Calculated properties

According to r2SCAN+rVV10, Sc5Si6 [Cmmm, no. 65] has a net magnetization of 0.00 μ_B/atom.
According to G0W0 from HSE06 with spin-orbit coupling, AsAuNa2 [Cmcm, no. 63] (start: HSE06) has an energy margin of the topological classification (G0W0) of 1.19 eV and a signed inversion gap at the G0W0 level (negative when bands are inverted) of 1.19 eV.